Formula	Space group	System	Functional	Remark	Result
TiSi	Pnma	scandium on the titanium site	optB86b-vdW on r2SCAN geometries	not checked against measurements	solution energy (against bulk Sc and bulk Ti) 0.13 eV
AuAl	P2_1/m	rearranged defect that replaces one Au with C, cell_angle_beta 92	PBEsol + defect scattering theory	not checked against measurements; less reliable, as a host atom has left its site; another form may be the real one	residual resistivity in the dilute limit (averaged over directions) 24.9 μΩ cm per at.%
zircon-type HfSiO4	-	zirconium interstitial defect, lowest-energy structure on the migration pathway	HSE06	not checked against measurements	relaxation volume (charge +2, Fermi level at the valence band top) 16.1 Å³; relaxation volume (charge +2, Fermi level at the conduction band bottom) 24.0 Å³
bulk AlSb (F-43m) in which Si substitutes for 6.25% of the Sb (N_Si = 1.1×10²¹ cm⁻³)	-	periodic dopant array, charge state q = 0, cell fixed to the undoped r2SCAN+rVV10 lattice, no SOC	LAK on r2SCAN geometries	not checked against measurements	dopant scattering potential for holes (rms matrix element times cell volume, between states 0.72 Å⁻¹ apart and 0.22 eV from the band edge) 29 eV Å³
zero-bias MIM junction of FE ZrO2(001) (Pca2_1) with V(110) on both sides	-	8-cation-layer film, bcc-V strained to the film lattice, abrupt monodomain model, polarization referenced to the cubic fluorite phase	RPBE on r2SCAN+rVV10 geometries	the same calculation in HSE06 missed its lab check; a band edge is near the Fermi level in r2SCAN+rVV10, so carriers may spill into the film; electrons in the film probably pin an interface's barrier	electron barrier (interface that the polarization points toward) 0.24 eV
alpha-quartz GeO2	P3121	Y on Ge's site next to interstitial H, charge +1, spin 1/2, about C1 symmetry, nucleus: Ge with 4 O at 1.72 to 1.79 Å, 1.79 Å from the atom with the most spin	HSE06	a lower, rearranged state exists; the isotropic part lacks core polarization	isotropic ⁷³Ge hyperfine coupling a 24.7 MHz; axial ⁷³Ge hyperfine coupling b (A∥ = a + 2b) 0.47 MHz
a free-standing (100) film of 6 cation layers cut from cubic (fluorite, Fm-3m) CeO2	-	with 1 × (O replaced by 2 Cl) on each face per 29 Å² cell	r2SCAN+rVV10	not checked against measurements	spacing between cation layers 1 and 2 (counted from the surface, mean of both faces) 2.687 Å; spacing between cation layers 2 and 3 (counted from the surface, mean of both faces) 2.718 Å; spacing between cation layers 3 and 4 (counted from the surface, mean of both faces) 2.713 Å
adsorbed H atom on Si-terminated tetragonal WSi2(112) in the presence of preadsorbed N (7.2 atoms nm⁻²)	-	supercell area of 1.24 nm²	rev-vdW-DF2	the surface itself rearranges	net Bader charge on the adsorbate -0.63 e; work function change on adsorption 0.08 eV; highest harmonic wavenumber of the adsorbate 2083 cm-1
the reaction SiH3CH3* → SiH2CH3* + H* on Co/Si-terminated CoSi(100) precovered with 3.4 CO per nm²	-	1.17 nm² cell	harmonic transition-state theory on optB88-vdW//rev-vdW-DF2	the same calculation in rev-vdW-DF2 missed its lab check on clean surfaces' barriers	log10 of the forward rate constant in s⁻¹ (200 °C) 11.1; log10 of the forward rate constant in s⁻¹ (300 °C) 11.5; log10 of the forward rate constant in s⁻¹ (400 °C) 11.8; log10 of the backward rate constant in s⁻¹ (300 °C, per site at unit coverages) 10.2; log10 of the reaction probability per collision from the gas (300 °C, if the layer doesn't block it) 0.0
C-type Y2O3	-	nickel on the yttrium site, 6-fold O-coordinated Y site, mean distance 2.28 Å, total magnetic moment 1 μB for q = 0 and 2 μB for q = -1	r²SCAN	such values missed their lab check	emission width at 0 K (electron capture at charge 0) 0.59 eV
hafnium-doped Zn2SnO4 (P4122) with Hf substituting on 3.12% of Zn sites (7.7×10²⁰ cm⁻³)	-	neutral dopant in a periodic supercell, site coordinated by 6 O, undoped r2SCAN lattice parameters, without SOC	LAK on r2SCAN geometries	the same calculation in HSE06 missed its lab check	calculated change in the band gap (undoped host with as many electrons in jellium) -0.008 eV; rise of the absorption edge (undoped host with as many electrons in jellium) 1.353 eV; optical effective mass (undoped host with as many electrons in jellium) 0.465 m_e; unscreened plasma energy (undoped host with as many electrons in jellium) 2.14 eV
hydroxylated α-Al2O3(0001), with 15.3 bridging OH per nm²	-	band of the Hf-Cl stretch of Cl bonded to Hf (one mode per cell) at the reacting site before the step O-H* + (O)2HfCl2* → (O)3HfCl* + HCl (earlier: HfCl4 binds at O-H and loses Cl as HCl, then the grafted group loses Cl as HCl to another O-H), 1.4 nm² cell	r2SCAN+rVV10	-	mean length of the stretching bonds 2.408 Å; Cartesian force constant between the bond's two atoms (along the bond) 10.0 eV/Å²
polar orthorhombic HfO2	Pca2_1	carbon on the oxygen site adjacent to strontium on the hafnium site, lowest-energy configuration for each charge state	DD-r2SCAN	the supercell may bias an open shell's anisotropy; not checked against measurements	lowest principal value of the elastic dipole (positive if it expands the crystal) (charge +1, Fermi level at the valence band top) 16.0 eV; middle principal value of the elastic dipole (positive if it expands the crystal) (charge +1, Fermi level at the valence band top) 20.4 eV; highest principal value of the elastic dipole (positive if it expands the crystal) (charge +1, Fermi level at the valence band top) 29.8 eV
Si2N2O	-	struck O lattice atom, sinoite phase, lattice parameters c < b < a, knock-on atom bound to 2 Si, supercell of 200 atoms at 0 K, launched with 22.6 eV in the [-0.39 1 -0.21] direction, 48° from head-on toward a bonded neighbour, N atom 2.6 Å ahead and 0.6 Å off the launch line, single run	r2SCAN molecular dynamics	-	time of the highest potential energy 45.6 fs; distance of the struck atom from its site (at the highest potential energy) 4.17 Å; closest N-N approach in the cell 2.44 Å; closest N-O approach in the cell 1.71 Å; closest N-Si approach in the cell 1.53 Å; closest O-O approach in the cell 1.74 Å
the reaction CH3CH2OH* → CH2CH2OH* + H* on Ru(0001) precovered with 2.5 acac per nm²	-	1.59 nm² cell, acac: acetylacetonate	harmonic transition-state theory on rev-vdW-DF2	this method missed its lab check on clean surfaces' barriers	log10 of the forward rate constant in s⁻¹ (200 °C) 6.1; log10 of the forward rate constant in s⁻¹ (300 °C) 7.2; log10 of the forward rate constant in s⁻¹ (400 °C) 8.0; log10 of the backward rate constant in s⁻¹ (300 °C, per site at unit coverages) 9.0
amorphous oxide with a metal composition of In:Ga:Zn = 1:1:4	-	O atom (neighbours Ga at 1.84 Å (which has 4 O), Zn at 1.95 Å (4 O), Zn at 1.98 Å (5 O), Zn at 2.29 Å (4 O); 3.01 Å from the defect) at interstitial H (charge -1; as H on metal; nearest metals Zn at 1.6 Å, Zn at 1.7 Å, In at 2.9 Å, In at 2.9 Å and Zn at 3.0 Å)	HSE06 ΔSCF on r2SCAN geometries	not checked against measurements; a learned potential made the glass; usually not the lowest form at this charge; without the cell's charged background, about 0.2 eV higher per unit of positive charge	core-level O 1s binding-energy shift (relative to its element's mean in the defect-free film) 0.30 eV